Computed values

compound	symmetry	functional	remark	ΔEf [eV/atom]
TaW2MoSe8	Pmm2	optB88-vdW	-	-0.6
CaIn2Se4	Aem2	DFT (PBEsol)	-	-0.9
Pd2AuAg	Pmm2	SevenNet-0 (machine-learned potential)	-	0.0
Cd2PCl	P3m1	PET-OMat-S (machine-learned potential)	-	-0.5
half-Heusler NiScSb	F-43m	DFT (PBE)	doubtful: it includes the strain energy of another functional's geometry	-0.9
MnCu6Fe2F18	P321	PBE+U	-	-2.1
Fe3Co2Pt	P4/mmm	DFT (PBEsol)	-	-0.1
Sr2TiMnO6	P4/mmm	DFT (PBE)	not the ground state; doubtful: it includes the strain energy of another functional's geometry	-2.8
YOBiS2	P4/nmm	PBE+D3(BJ)-ATM	-	-1.8
Sc2AlBiO6	R3	DFT (PBEsol)	-	-2.8
WMo3O12	Pm	r2SCAN+rVV10	doubtful: it includes the strain energy of another functional's geometry	-2.1
FeSi-type RuGe	-	DFT-LDA	-	-0.3
Cs2HgO2	I4/mmm	DFT (PBE)	-	-1.0
Ge5HfN8	Pm	PET-OMAD-S (machine-learned potential)	-	-0.4
NbMoN2	P-3m1	DFT-LDA	-	-1.1
beta-Y2Si2O7	C2/m	AM05	-	-3.2